Calculated properties

TiSi2 [Fddd], free-standing 1.24 nm thick (010) film, with a the shortest axis and c the longest, 18 atomic layers, both faces Si-terminated and cut 0.72 Å above the next Ti layer, with 4.9 O atoms/nm² adsorbed in an ordered layer on the top face
functional: r²SCAN
relaxed interlayer spacing d_1,2 (layers numbered from the top): 0.597 angstrom
relaxed interlayer spacing d_2,3 (layers numbered from the top): 0.816 angstrom
relaxed interlayer spacing d_3,4 (layers numbered from the top): 0.593 angstrom

Ti [P6<sub>3</sub>/mmc, hexagonal], freestanding (10-11) thin film (t = 1.11 nm), 10-atomic-layer slab, Ti-terminated on both sides with an unrelaxed first interlayer spacing of 0.37 Å
functional: r²SCAN
remark: magnetic here, unlike the bulk, perhaps spuriously
relaxed interlayer spacing d_1,2 (layers numbered from the top): 0.399 angstrom
relaxed interlayer spacing d_2,3 (layers numbered from the top): 1.725 angstrom
relaxed interlayer spacing d_3,4 (layers numbered from the top): 0.339 angstrom

hafnium nitride HfN [Fm-3m, cubic], freestanding (100) thin film (t = 0.9 nm), thickness of 4 atomic planes
functional: r²SCAN
relaxed interlayer spacing d_1,2 (layers numbered from the top): 2.224 angstrom
relaxed interlayer spacing d_2,3 (layers numbered from the top): 2.265 angstrom
relaxed interlayer spacing d_3,4 (layers numbered from the top): 2.224 angstrom

VSi2 [P6222], free-standing 1.9 nm thick (0001) film, 9 atomic layers
functional: r²SCAN
remark: magnetic here, unlike the bulk, perhaps spuriously
relaxed interlayer spacing d_1,2 (layers numbered from the top): 2.125 angstrom
relaxed interlayer spacing d_2,3 (layers numbered from the top): 2.113 angstrom
relaxed interlayer spacing d_3,4 (layers numbered from the top): 2.112 angstrom

intermetallic OsAl [Pm-3m, cubic], freestanding (100) thin film (t = 1.05 nm), 7-atomic-layer slab with two Al-terminated surfaces
functional: r²SCAN
relaxed interlayer spacing d_1,2 (layers numbered from the top): 1.261 angstrom
relaxed interlayer spacing d_2,3 (layers numbered from the top): 1.559 angstrom
relaxed interlayer spacing d_3,4 (layers numbered from the top): 1.489 angstrom

intermetallic Cu<sub>3</sub>Al [Pmmn, orthorhombic], freestanding (100) thin film (t = 0.63 nm), setting with b longer than a, 3-atomic-layer film
functional: r²SCAN
relaxed interlayer spacing d_1,2 (layers numbered from the top): 2.109 angstrom
relaxed interlayer spacing d_2,3 (layers numbered from the top): 2.109 angstrom